Calculations on SrAuPdSi2 (space group I-4m2) with HSE06 yield a formation energy from the elements of -0.64 eV/atom.